Simulation summary

formula  symmetry  system  theory  result
MgPtPdSn  Pmmm  -  HSE12s+SOC  average DOS within approximately ±0.2 eV of the Fermi level 0.298 states/eV per atom; mean Fermi velocity ⟨vF⟩ 9.974 10⁵ m/s
Sc2NiSb  Amm2  on the lattice of Sc2NiAs  HSE06 hybrid DFT  average DOS within approximately ±0.2 eV of the Fermi level 0.377 states/eV per atom; mean Fermi velocity ⟨vF⟩ 4.309 10⁵ m/s
Co2Ag3  R-3m  -  r2SCAN meta-GGA  average DOS within approximately ±0.2 eV of the Fermi level 0.521 states/eV per atom; spin polarisation near the Fermi level -51.52 %; maximum local spin moment 2.053 μB
MnFePt2  I-4m2  -  DFT (PBEsol)  average DOS within approximately ±0.2 eV of the Fermi level 0.750 states/eV per atom; mean Fermi velocity ⟨vF⟩ 3.069 10⁵ m/s; spin polarisation near the Fermi level 55.80 %; maximum local spin moment 3.388 μB